First-principles data

Q: What does optB88-vdW give for NaYAs2O7 [C2]?
A: The calculated smallest direct gap is 3.973 eV.

Task: estimate the HSE06 result for MgZn4S5 [I-4m2].
Answer: calculated smallest direct gap 3.538 eV

Q: What does mTASK give for Ag2InS4Sc [I-4] (sheared by +2.4% between the [001] and [100] axes)?
A: The calculated smallest direct gap is 2.868 eV.

Q: What does mBJ give for CuAgGa2Se2Te2 [P1]?
A: The calculated smallest direct gap is 1.038 eV.

Q: What does DD-r²SCANH+SOC give for Rb2SnBrI3 [Immm]?
A: The calculated smallest direct gap is 1.418 eV.

Task: estimate the DD-RSH-CAM result for AlNbO4 [F-43m].
Answer: calculated smallest direct gap 9.536 eV

Task: estimate the HSE03 result for LaAgOSe [P4/nmm].
Answer: calculated smallest direct gap 1.984 eV

Task: estimate the HSE06 result for zinc-blende GeSi ((110)-plane biaxial strain: +1%).
Answer: calculated smallest direct gap 2.305 eV